Computed values

formula; symmetry; case; functional; remark; calculated band gap [eV]; observed
ZnCd3STe3; P3m1; -; PBE0+SOC; -; 1.2; -
Au2Ga2ScSr; No. 164; -; BEEF-vdW; -; 0.0; -
CsRbThBaS4; P2/m; -; r²SCAN; -; 2.6; -
K2NaBi; P63/mmc; -3% biaxial strain in the (0001) plane; HSE06; -; 0.4; -
GeSb2Sc2Te7; No. 164; -; LDA; -; 0.3; -
Bi4ClI3Se4; No. 8; -; SCAN0; -; 2.5; -
B2BaCdO5; No. 5; -; r2SCAN+D3(BJ); -; 3.4; -
AlGa4N5; No. 160; -; HSE06; -; 3.3; Al0.2Ga0.8N (alloy, P63mc): optical gap = 3.88 eV (film, n-type, on sapphire, from transmission cut-off near 320 nm, nominal composition, optical transmission)
Cu3La6Ni; No. 38; uniaxial strain ε = +0.5% along [010]; HSE12s+SOC; -; 0.0; -
AlN5Sc2Y2; No. 71; -; HSE06; -; 1.3; -
GeK2MgTe4; No. 121; -; HSE06; -; 1.4; -
AlAsGaSb; No. 25; -; HSE06; -; 0.8; -
Ga3Pt2Y; No. 191; -; HSEsol; -; 0.0; -
In2CuAu; Amm2; -; HISS; doubtful: it relaxed to a cell whose proportions differ from the given one's by over 8%; 0.0; -
double perovskite Sr2AlTaO6; Fm-3m; -2.4% uniaxial strain along [001]; BEEF-vdW; -; 3.6; -
AuV4; No. 87; at the lattice parameters of Ta4Au; SOGGA11; -; 0.0; -